Simulation summary

At the r2SCAN level, BaLaZn2Si2 (space group P-3m1, trigonal) shows a N(E) within ~0.2 eV of E_F of 0.525 states/eV per atom. At the optB86b-vdW level, the (0001) surface of PtPd3Bi8 (space group R-3) (11.7 Å film) shows a N(E) within ~0.2 eV of E_F of 0.468 states/eV per atom.